First-principles data

We ran r²SCAN on a (100)-oriented La<sub>4</sub>Bi<sub>3</sub> surface [I-43d] and found that its r2SCAN molecular adsorption energy of H<sub>2</sub> is -0.16 eV.